rev-vdW-DF2 gives CH3 on CO-precovered Ir(111) (3.9 CO/nm²) (periodic surface cell of 1.03 square nanometres) a total net Bader charge summed over the adsorbate atoms of -0.10 e, a ΔΦ (after minus before adsorption) of -0.12 eV and a harmonic ν_max of the adsorbate of 3028 1/cm.